Computed values

1. Si, Al_Si–Au_Si complex, net spin 2 μB at charge 0 and 1 μB at charge -1: r2SCAN (remark: the spin is unsure; a lower electronic state was found; such barriers missed their lab check, and real ones can be far lower) ΔEb for e⁻ capture (Marcus), initial charge state 0 0.17 eV, Eb (Marcus), hole capture, q = -1 0.26 eV
2. substitutional N on the O site in amorphous In-Ga-O (In:Ga = 2:1), at an O site originally bonded to In at 2.12 Å, In at 2.15 Å, In at 2.24 Å, In at 2.26 Å: HSE06 (relaxed in HSE06) (remark: a learned potential made the glass; not checked against measurements, and a related check on crystals missed; one site in one model) trap depth Ec − Et (1+/0) 0.15 eV, trap depth Ec − Et (0/1−) 0.62 eV, trap level Et − Ev (1+/1−) 2.06 eV, trap level Et − Ev (1+/0) 2.30 eV, trap level Et − Ev (0/1−) 1.83 eV
3. the reaction SiH2F* → SiHF* + H* on Ir(111): optB88-vdW//rev-vdW-DF2 (remark: the same calculation in rev-vdW-DF2 missed its lab check; the saddle is mainly another motion than the bond's breaking) forward activation barrier from the adsorbed reactant 0.01 eV
4. SiCH₃* + H* → CH₄* + Si* step on the Si-terminated (112) facet of tetragonal MoSi₂: rev-vdW-DF2 (remark: the surface itself rearranges) C-Si separation at the saddle point for the dissociating bond 2.32 angstrom, C-H bond length in the transition state (forming bond) 1.40 angstrom, ν‡ (magnitude of the imaginary frequency, fixed slab) 1376 1/cm, net charge on the adsorbate at the saddle point (Bader partitioning) -0.08 e, ZPE(TS) − ZPE(reactant state) -0.09 eV